Simulation summary

- the reaction Ni(iPr-amd)2* → Ni(CH3CH(CH3)NC(CH3)NC(CH3)CH3)(iPr-amd)* + H* on Al/Ni-terminated NiAl(110) precovered with 3.0 C2H5 per nm², 1.64 nm² cell, iPr-amd: N,N'-diisopropylacetamidinate: rev-vdW-DF2 r(C···H) of the scissile bond in the transition structure 1.86 Å, TS imaginary mode frequency with a frozen slab (absolute value) 280 1/cm, net Bader charge of the adsorbate at the transition state 0.15 e, zero-point energy correction to the forward activation energy -0.18 eV
- cubic CdS (#216), substitutional scandium on the cadmium site (ScCd): HSE06 + a hydrogenic model with r²SCAN's band mass (remark: less sure for a partly filled d or f shell; this method missed its lab check) trap level Et − Ev (+/0) 2.08 eV, trap depth Ec − Et (+/0) 0.03 eV
- reaction ZrCp2Cl2* → ZrCpCl2* + (Cp)* on Si-terminated ZrSi2(021) (axes c < a < b): rev-vdW-DF2 (remark: this method missed its lab check; the barrier may be far too high, as the path may not begin at the reactant's lowest pose; the saddle is mainly another motion than the bond's breaking) reaction barrier measured from the adsorbed reactant 0.94 eV, apparent activation barrier, referenced to the gas-phase reactant -0.16 eV
- monoclinic ZrO₂ (#14), complex of substitutional scandium on the zirconium site and substitutional tantalum on the zirconium site (ScZr–TaZr), charge +1, spin 1/2, about C1 symmetry, nucleus: O with 1 Sc at 2.06 Å and 2 Zr at 2.07 to 2.12 Å, 2.84 Å from the atom with the most spin: DD-PBE0 on HSE06 geometries ¹⁷O isotropic hyperfine coupling constant -6.58 MHz, anisotropic part b of the ¹⁷O hyperfine interaction (A∥ = a_iso + 2b) -7.75 MHz, electric quadrupole interaction constant eQV_zz/h of O-17 0.90 MHz, Voronoi atomic spin population ρ 0.045 electrons
- splitting of surface-bound WBr₅ into adsorbed WBr₄ and one bromine adatom on the silicon-terminated (112) face of tetragonal WSi₂ precovered with 7.2 hydrogen atoms per square nanometer, supercell area of 1.24 nm²: RPBE//rev-vdW-DF2 (remark: the layer rearranges into a higher form than its reference, and a lower one may exist; the top lies below the separated reactants or products) TS energy shift, covered minus clean surface, gas-referenced 1.89 eV
- CH₃N(ads) → CH₃(ads) + N(ads) on Al-terminated Ni₂Al₃(10-11): harmonic transition-state theory on RPBE//rev-vdW-DF2 lg(k_fwd/s⁻¹) at 200 °C -1.0, lg(k_fwd/s⁻¹) at 300 °C 1.7, lg(k_fwd/s⁻¹) at 400 °C 3.6, log10 kb (s⁻¹ per site, unit coverages) at 300 °C -10.1
- Pd segregant at the Ti-terminated Rh(111)/TiN(111) coincidence interface, area per solute 1.00 nm², supercell with 16:13 surface cells, rotation angle 13.9°, in-plane strains in TiN of -0.4% and -0.4%: DFT (r2SCAN) (remark: this method missed its lab check; an idealized interface, with no sites tried inside the TiN; the conductor would break within itself first) change in Griffith work of interfacial separation per solute atom (Rice-Wang, negative if embrittling), solute on the rhodium fracture surface -0.30 eV, change in the Griffith work of interfacial separation due to the solute (solute on the Rh fracture surface) -0.05 J m⁻²
- short-circuited Ru(0001)/ZrO₂(111)/Ru(0001) capacitor with a polar Pca2_1 film, 6 cation planes thick, hcp Ru strained to fit the film, abrupt single-domain model, polarization counted from cubic fluorite, with 1 O removed for each outermost cation at its top interface, polarized toward the top interface: TASK on r²SCAN+rVV10 geometries (remark: not checked against measurements) Ez in the film (+z along the out-of-plane polarization) -3.0 MV/cm